{"formula": "a-Al2O3-coated a-Si3N4", "case": "model's only N atom bonded to four Si in the amorphous Si3N4 in a stack", "xc": "PBEsol on HSE06 geometries", "remark": "atoms' shifts narrowly missed their lab check; one small model of the interface", "N 1s binding energy shift in the initial-state approximation, relative to the average binding energy in the interior of the amorphous Si3N4 [eV]": 1.18}
{"formula": "monoclinic HfO2(001) sandwiched between TaN(001) electrodes", "case": "model's only N atom bonded to four Ta in the electrode in a stack", "xc": "PBEsol on r2SCAN geometries", "remark": "atoms' shifts narrowly missed their lab check; one small model of the interface; the stack has a lower, rebuilt form", "initial-state N 1s binding energy minus its mean value inside the electrode [eV]": -0.59}